Computed values

formula; space group; case; method; remark; result
gaseous Mn(OH)(Me-amd); -; name: (N,N'-dimethylacetamidinato)(hydroxo)manganese; binary-encounter-Bethe (BEB) theory on Hartree-Fock orbitals with an ωB97M-V threshold; "not checked against measurements; its ionization threshold is unsure"; "total electron-impact ionization cross section at 8 eV 0.0682 Å²; total electron-impact ionization cross section at 10 eV 0.477 Å²; total electron-impact ionization cross section at 12 eV 0.995 Å²; total electron-impact ionization cross section at 15 eV 2.45 Å²; total electron-impact ionization cross section at 20 eV 6.01 Å²; total electron-impact ionization cross section at 30 eV 11.7 Å²"
4H-SiC; P63mc; O on C's site next to a vacancy of C, on the hexagonal site of C and the quasi-cubic site of C, net spin 1 μB at charge +1 and 0 μB at charge 0; HSE06; "from an extrapolated curve; such barriers missed their lab check, and real ones can be far lower"; classical capture barrier from the configuration-coordinate curves (hole capture at charge 0) 1.50 eV
the transition state of the gas-phase ligand exchange MoH3Cl + SiH4 → MoH4 + SiH3Cl; -; triplet path; ωB97X-D3(BJ); -; "Mo-Cl distance (breaking bond) 2.47 Å; Mo-Cl Mayer bond order (breaking bond) 0.54; Si-H distance (breaking bond) 1.70 Å; Si-H Mayer bond order (breaking bond) 0.46; Mo-H distance (forming bond) 1.75 Å; Mo-H Mayer bond order (forming bond) 0.48"
the reaction SiFI3* → SiI3* + F* on Co/Si-terminated CoSi2(110); -; -; harmonic transition-state theory on optB88-vdW//rev-vdW-DF2; "the same calculation in rev-vdW-DF2 missed its lab check on barriers; the path may rise further; only an estimate, as no saddle converged; further bonds break past the saddle"; "log10 of the forward rate constant in s⁻¹ (200 °C) 12.1; log10 of the forward rate constant in s⁻¹ (300 °C) 12.1; log10 of the forward rate constant in s⁻¹ (400 °C) 12.1; log10 of the backward rate constant in s⁻¹ (300 °C, per site at unit coverages) 4.3; log10 of the reaction probability per collision from the gas (300 °C) 0.0"
sulfur on the oxygen site near the a-HfO2/1L-MoS2 interface; -; within a-HfO2, 0.9 Å beyond interface 2, first shell of 3 Hf; HSE06+D3(BJ); one site in one model; "net spin moment (charge state +3) 1 μB; length of the S atom's shortest bond, to O (charge state +3) 1.610 Å; intrinsic atomic orbital (IAO) charge of the S atom (charge state +3) 0.33 e; largest Hirshfeld spin of one atom, on S (charge state +3) 0.54 μB"
bare anatase-phase TiO2 (101) substrate; -; Zr atom (bonded to 4 Cl, and to 3 O of the surface) of intact adsorbed ZrCl4, adsorption density 0.86 nm⁻²; HSE06 ΔSCF on r²SCAN+rVV10 geometries; "its lab check passed, but had no case like this; its calibration, in a metal, may not carry over; less sure for a transition metal in a compound"; core-level Zr 3d5/2 binding energy (from the vacuum level of the adsorbate-free surface, calibrated to one measured line) 187.70 eV
amorphous SiO2 surface with Si-CH3 species at an areal density of 4.1 nm⁻²; -; "N atom (in a molecule with no bond to the surface; bonded to 2 C and Hf; one of 3 alike) of intact adsorbed HfCp(NMe2)3, adsorption density 0.69 nm⁻²"; PBEsol ΔSCF on r²SCAN+rVV10 geometries; "not checked against measurements; one small patch, and a learned potential made the glass"; core-level N 1s binding-energy shift (relative to N bonded to 2 C and Hf in gaseous HfCp(NMe2)3, a mean over 3 such atoms) -0.82 eV
amorphous InGaZnO4 (cooled at 3 K/ps); -; "In atom (bonded to 6 O; 2.13 Å from the defect) at an O vacancy (charge +2; the missing O was bonded to 1 In, 1 Ga and 1 Zn; nearest metals In at 2.1 Å, Ga at 2.4 Å, Zn at 2.7 Å, Ga at 3.6 Å and Ga at 3.7 Å)"; HSE06 on r²SCAN geometries; "such values missed their lab check, which had only other elements; a learned potential made the glass; includes a lasting rearrangement of the glass"; quadrupole coupling C_Q of ¹¹⁵In 151 MHz
a-InGaZnO (In:Ga:Zn = 1:4:1); -; "O atom (bonded to 3 Ga; 3.44 Å from the defect) at interstitial H (charge -1; as H on metal; nearest metals Zn at 1.7 Å, Zn at 1.7 Å, Ga at 2.6 Å, Ga at 3.1 Å and In at 3.3 Å)"; HSE06 on r²SCAN geometries; "such values missed their lab check; a learned potential made the glass; usually not the lowest form at this charge"; quadrupole coupling C_Q of ¹⁷O 6.41 MHz
aluminum nitride; -; nearest-neighbor S_N–v_N pair, lowest formation energy configuration for each q; HSE06; not checked against measurements; "relaxation volume (charge 0) 13.2 Å³; slope of the formation energy with tensile biaxial strain in the (001) plane (charge 0) -228 meV/%; slope of the formation energy with tensile strain under uniaxial stress along [100] (charge 0, minimum over orientations) -133 meV/%; slope of the formation energy with tensile strain under uniaxial stress along [100] (charge 0, maximum over orientations) -33 meV/%"
PH3 on mono-Br-terminated Si(100)-(2×1), both dimer atoms carrying one Br each; -; non-dissociative adsorption, θ = 0.85 nm⁻²; r²SCAN+rVV10; -; "shortest nonbonded distance from adsorbate P to surface Br 3.61 Å; largest change in P-H bond length on adsorption -0.001 Å"
α-aluminium oxide; -; Nb_Al, charge +1, spin 1/2, about C1 symmetry, nucleus: O with 3 Al at 1.86 to 2.03 Å and 1 Nb at 2.09 Å, 2.09 Å from the atom with the most spin; HSE06; -; "isotropic ¹⁷O hyperfine coupling a -3.52 MHz; axial ¹⁷O hyperfine coupling b (A∥ = a + 2b) -4.54 MHz; quadrupole coupling eQVzz/h of ¹⁷O 2.77 MHz; field-gradient asymmetry η 0.48; net spin on the atom (in its Voronoi cell) 0.038 electrons; net p spin on the atom (in its PAW sphere) 0.012 electrons"
clean iridium (111) surface; -; ordered monolayer of the thiol C2H6S (R-SH → RS* + ½ H2, R = ethyl), 3.93 molecules/nm², 1 per cell; BEEF-vdW on rev-vdW-DF2 geometries; "not checked against measurements; a thicker slab probably binds a little more strongly"; reaction energy per molecule (from the uncoated surface and the gas, negative if favourable) -1.40 eV
rutile SnO2; P42/mnm; Ta on Sn's site next to Zn on Sn's site, charge +1, spin 1, about C1 symmetry, nucleus: Sn with 6 O at 2.02 to 2.19 Å, 4.93 Å from the atom with the most spin; PBEsol on HSE06 geometries; "not a gapped ground state in this method; the isotropic part lacks core polarization"; "isotropic ¹¹⁹Sn hyperfine coupling a 97.6 MHz; axial ¹¹⁹Sn hyperfine coupling b (A∥ = a + 2b) 1.64 MHz"
surface reaction NH_ad → H_ad + N_ad on Ru(10-15) in the presence of 8.9 coadsorbed NH per nm²; -; A = 1.35 nm²; RPBE//rev-vdW-DF2; the layer rearranges into a higher form than its reference, and a lower one may exist; "activation barrier from the adsorbed reactant 0.90 eV; reverse activation barrier from the separately adsorbed products 0.89 eV; energy of the transition state less that on the clean surface, both relative to the gas 1.37 eV"
BN; F-43m; Sc migration by the vacancy mechanism, path: the lowest for long-range travel, on B's site, paired with a vacancy of B, charge -3; HSE06; not checked against measurements; "lowest principal value of the saddle's elastic dipole less the ground state's orientation average (positive if it expands the crystal) -23.9 eV; middle principal value of the saddle's elastic dipole less the ground state's orientation average (positive if it expands the crystal) 1.2 eV; highest principal value of the saddle's elastic dipole less the ground state's orientation average (positive if it expands the crystal) 23.9 eV"